Calculated properties

ZrHfS₆ (space group Pm, monoclinic), carriers: electrons; derived from a calculation of masses (PBEsol's bands fitted to HSE06's, without spin-orbit coupling); limited density-of-states mass of the electrons in HSE06: 0.62 mₑ